Calculated properties

ordered LaAs0.2P0.6Sb0.2 (Cm, monoclinic) by DFT-PBEsol -> mean distance from P to its 6 nearest neighbours 3.014 Å, mean distance from As to its 6 nearest neighbours 3.052 Å
CoPd2CuO (P4/mmm) by DFT-PBEsol -> volume 12.6 Å³ per atom
Zr3Mn2S8 (C2/m, monoclinic) by DFT-r2SCAN -> formation energy -1.56 eV per atom
(110)-oriented NbHf2CN2 surface (I4mm, tetragonal), 9.0 Å slab by r2SCAN+D3(BJ)-ATM+SOC (remark: doubtful: it includes the strain energy of another functional's geometry) -> surface energy 1.87 J/m²
Al3Co4Ge (Pmmm, orthorhombic) by DFT-r2SCAN -> density of states within about 0.4 eV of the Fermi level 0.387 states/eV per atom, spin polarisation near the Fermi level 44.53 %, largest spin moment on one atom 0.660 μB
Sc2Sb (P4/nmm), (101) surface, 11.0 Å film by SOGGA (remark: doubtful: it includes the strain energy of another functional's geometry) -> surface energy 1.62 J/m²
ZnCo2Ge (P4/mmm, tetragonal) by DFT-r2SCAN -> density of states within about 0.2 eV of the Fermi level 0.569 states/eV per atom, mean Fermi velocity 2.530 10⁵ m/s
VHfSe3Te (Cm, monoclinic), two-dimensional (2D) nanosheet, 1-layer slab by rVV10 -> formation energy -0.70 eV per atom
Ir2MoTa (P4/mmm, tetragonal) by vdW-DF2 -> density of states within about 0.4 eV of the Fermi level 0.878 states/eV per atom
(100)-oriented NiCoRu surface (C2/m, monoclinic), 10.5 Å slab by SOGGA -> net magnetic moment 0.56 μB per atom
Sc5InSb2Te4 (P1) by DFT-PBEsol -> volume 25.8 Å³ per atom
Ti12Al4C7P (P-3m1), middle pair by PET-OMat-S (machine-learned potential) -> interaction energy of the pair (negative for attraction) 0.194 eV
MgLa3Ag4 (P4/mmm), neutral Mg-on-La antisite (12-fold site), 32-atom cell, from the pure elements by SevenNet-l3i5 (machine-learned potential) (remark: doubtful: the cell's symmetry or starting geometry may have kept it from a lower structure) -> formation energy 0.09 eV
C2N2H5Cl (Cmc2_1, orthorhombic), two-dimensional (2D) nanosheet, 3-layer stack by rSCAN -> mean electron effective mass 3.36 electron masses
Sn3AgCu2Sb3 (R3, rhombohedral) by r2SCAN-L -> density of states within about 0.4 eV of the Fermi level 0.445 states/eV per atom
(100)-oriented CuAg4 surface (P4/nmm, tetragonal), 5.7 Å slab by HSE12 -> density of states within about 0.2 eV of the Fermi level 0.238 states/eV per atom
In2AuBa8 (C2/m, monoclinic) by vdW-DF2 (remark: doubtful: it includes the strain energy of another functional's geometry) -> formation energy -0.39 eV per atom
PdCeSb2 (P4/nmm, tetragonal), V_Pd^{×}, relative to the pure elements, supercell of 32 atoms by DFT (LDA) (remark: doubtful: it includes the strain energy of another functional's geometry) -> formation energy 1.11 eV
W3Cr2 (P4/mmm) by DFT-HSE06 -> density of states within about 0.2 eV of the Fermi level 0.319 states/eV per atom
(11-20)-oriented GaAgMgBa surface (R3m, rhombohedral), 4.7 Å slab by DFT-HSE06 -> density of states within about 0.2 eV of the Fermi level 0.466 states/eV per atom
Cs3IrF6 (C2/m), (010) surface, 6.4 Å film by DFT-HSE06 -> mean distance to the nearest neighbour 2.270 Å, distance between the film's outermost nuclei 5.054 Å, shortest distance between two atoms 1.995 Å
(100)-oriented Au6Pd2Ta surface (C2/m, monoclinic), 11.7 Å slab by DFT-PBEsol (remark: doubtful) -> density of states within about 0.2 eV of the Fermi level 0.483 states/eV per atom
NiCo3La2Si4 (P-4m2, tetragonal) by r2SCAN+rVV10 -> density of states within about 0.4 eV of the Fermi level 0.605 states/eV per atom, spin polarisation near the Fermi level 16.51 %, largest spin moment on one atom 1.207 μB
(100)-oriented CuTlF3 surface (I4/mcm, tetragonal), 11.9 Å slab by DFT (LDA) -> density of states within about 0.2 eV of the Fermi level 0.253 states/eV per atom